Computed values

compound & space group & system & method & remark & result & lab value \\
\hline
magnesium orthogermanate & Imma, no. 74 & - & DFT-r2SCAN & - & lowest optical phonon at the zone centre (negative if imaginary) 160.2 cm⁻¹; mean electronic relative permittivity 3.161; long-wavelength refractive index (mean over directions) 1.778 & Mg2GeO4 (spinel, Fd-3m): refractive index = 1.768 (at 589 nm) \\
Sn2Si3 & Imm2, no. 44 & - & DFT-PBEsol & - & lowest optical phonon at the zone centre (negative if imaginary) 37.00 cm⁻¹ & - \\
TiPt2Se5Te & Cm, no. 8 & at 1.5 GPa & rVV10 & - & lowest optical phonon at the zone centre (negative if imaginary) 41.80 cm⁻¹ & - \\
In3Ga2P2Sb3 & C2, no. 5 & - & PET-MAD-S 1.6 (machine-learned potential) & - & lowest optical phonon at the zone centre (negative if imaginary) 60.85 cm⁻¹ & - \\
Ba2ZnH6 & P-3m1 & +2.4% biaxial strain in the (0001) plane & PBEsol+D3(BJ) & - & lowest optical phonon at the zone centre (negative if imaginary) 104.3 cm⁻¹; mean electronic relative permittivity 6.290; long-wavelength refractive index (mean over directions) 2.508 & - \\
ZrSnO4 & I-4m2 & +2.4% biaxial strain in the (001) plane & DFT-r2SCAN & - & lowest optical phonon at the zone centre (negative if imaginary) 141.2 cm⁻¹; mean lattice thermal conductivity at 300 K 18.87 W/(m K); lattice thermal conductivity across the c axis at 300 K 22.00 W/(m K); mean lattice thermal conductivity at 300 K with a single isotope of each element 19.23 W/(m K) & - \\
Ga4AlAsBi4 & R3m, no. 160 & - & DFT-PBEsol & metallic, and in good metals electrons carry most of the heat; the lattice part leaves out scattering by electrons, so may be too high & lowest optical phonon at the zone centre (negative if imaginary) 23.70 cm⁻¹; mean lattice thermal conductivity at 300 K 5.728 W/(m K); lattice thermal conductivity across the c axis at 300 K 6.211 W/(m K) & - \\
KAuSe2 & P4/mbm, no. 127 & -3% biaxial strain in the (100) plane & DFT-r2SCAN & - & lowest optical phonon at the zone centre (negative if imaginary) 22.73 cm⁻¹; mean electronic relative permittivity 7.033; long-wavelength refractive index (mean over directions) 2.652 & - \\
Ti2FeIr2PdAl2 & P-4m2, no. 115 & - & MACE-MPA-0 (machine-learned potential) & - & lowest optical phonon at the zone centre (negative if imaginary) 81.22 cm⁻¹ & - \\
ZrNbRu & I4mm, no. 107 & - & HISS & - & lowest optical phonon at the zone centre (negative if imaginary) 170.1 cm⁻¹ & - \\
AuVO3 & Cm, no. 8 & - & DFT-r2SCAN & - & lowest optical phonon at the zone centre (negative if imaginary) 108.0 cm⁻¹; mean electronic relative permittivity 5.784; long-wavelength refractive index (mean over directions) 2.405 & - \\
MgZn2Te3 & Imm2, no. 44 & - & DFT-PBEsol & - & lowest optical phonon at the zone centre (negative if imaginary) 48.75 cm⁻¹; mean lattice thermal conductivity at 300 K 11.64 W/(m K); mean lattice thermal conductivity at 300 K with a single isotope of each element 12.01 W/(m K) & - \\